Computed values

a mean-field microkinetic model on optB88-vdW//rev-vdW-DF2 (worse than guessing on published processes) run on Cu growth on Cu(111) by thermal ALD with alternating pulses of Cu(acac)2 and CH3CH2OH, doses: 10 Pa for 2 s then 100 Pa for 10 s, with 5 s purges, acac: acetylacetonate (remark: this model missed its lab check; the precursor already loosens a ligand as it lands; the model has no sink for the precursor's carbon, so any that stays limits growth; no growth of Cu, with solid C favoured; that may be false, as this functional puts deposition too far uphill; not yet steady; a gap in growth may be false, as a full layer can jam in the model) finished: net Cu growth per cycle (300 °C) = 0.00 atoms/nm²
rev-vdW-DF2 run on HfO2(-111) (monoclinic, clean surface), band of the antisymmetric Si-C stretch of CH3 bonded to Si (mixed with the rock of CH3 bonded to Si; 2 modes per cell) at the reacting site after the step SiMe3(NMe2) → SiMe3* + NMe2*, lateral cell size 1.3 nm² (remark: the product may have lower forms) finished: mean length of the stretching bonds = 1.877 Å
r²SCAN+rVV10//rev-vdW-DF2 run on elementary step N2O* ⟶ N2* + O* on a Rh(111) surface precovered with hexafluoroacetylacetonate at 1.3 nm⁻², 1.57 nm² cell, hfac: hexafluoroacetylacetonate (remark: not checked against measurements; the slab's lower magnetic state isn't used) finished: reaction energy (each species adsorbed separately) = -2.83 eV
HSE06 on r²SCAN+rVV10 geometries run on monoclinic (P21/c) ZrO2 with Al on 3.12% of cation sites and H on 1.56% of anion sites, fully relaxed Zr31AlO63H supercell, one special quasi-random structure (remark: not checked against measurements) finished: highest filled level relative to the polar Pca21 phase's (aligned at the anions) = 0.11 eV, lowest empty level relative to the polar Pca21 phase's (aligned at the anions) = -0.12 eV
RPBE run on Mg at the Σ3(111)[1-10] coherent twin boundary in fcc Ir, solute coverage 1.3 atoms/nm² (remark: the same calculation in r2SCAN missed its lab check) finished: segregation energy from its most stable site in bulk Ir (negative if bound) (most stable site) = -0.18 eV
HISS run on near-interfacial F_i defect in an a-HfO2/a-InGa3Zn2O8 stack, distance to interface 1 = 5.4 Å, in a-InGa3Zn2O8, CN(Ga) = 1 at q = +1, CN(Zn) = 2 at q = -1 (remark: one site in one model; includes a wider rearrangement of the stack; involves a charge at which the stack's own anions bond to each other; the defect moves or rebonds away from this site; the same calculation in HSE06 missed its lab check) finished: transition level above valence band of amorphous InGa3Zn2O8 (+1/-1) = 2.30 eV
DFT (PBEsol) run on α-cristobalite SiO2(101) with 4.9 single silanols per nm², band of the antisymmetric C-H stretch of CH3 bonded to O (2 modes per cell) at the reacting site after the step O-H* + SiMe3(OMe) → O-SiMe2(OMe)* + CH4, 1.6 nm² cell (remark: not checked against measurements; the product may have lower forms) finished: infrared intensity (per cell, field normal to the surface) = 1.3 km/mol
r²SCAN+rVV10//rev-vdW-DF2 run on formation of ScBr2* and Br* from ScBr3* on the Al/Sc-terminated Al3Sc(111) slab with CH3CH(CH2)CH3 preadsorbed at a surface density of 3.4 nm⁻², simulation cell of 1.16 nm² in the surface plane (remark: the same calculation in rev-vdW-DF2 missed its lab check on clean surfaces' barriers; the barrier may be too high, as the path starts above the reactants' lowest state; the saddle has no imaginary mode on a rigid slab; the layer rearranges into a higher form than its reference, and a lower one may exist) finished: energy of the transition state less that on the clean surface, both relative to the gas = 1.44 eV